Calculated properties

Compound & Functional & Result \\
\hline
the gas-phase ligand exchange WH2Br3 + SiH4 → WH3Br2 + SiH3Br & ωB97X-D3(BJ) & W-H distance (new bond in the first product) 1.68 Å; W-H Mayer bond order (new bond in the first product) 0.96; Hirshfeld charge on the W in the first product 0.35 e; Si-Br distance (new bond in the second product) 2.21 Å; Si-Br Mayer bond order (new bond in the second product) 1.13; Hirshfeld charge on the Si in the second product 0.31 e \\
the gas-phase protolysis WHCp2F + HF → WCp2F2 + H2 & ωB97X-D3(BJ) & W-H distance (reacting bond in the first reactant) 1.69 Å; W-H Mayer bond order (reacting bond in the first reactant) 0.87; Hirshfeld charge on the W in the first reactant 0.32 e; H-F distance (reacting bond in the second reactant) 0.93 Å; H-F Mayer bond order (reacting bond in the second reactant) 0.97 \\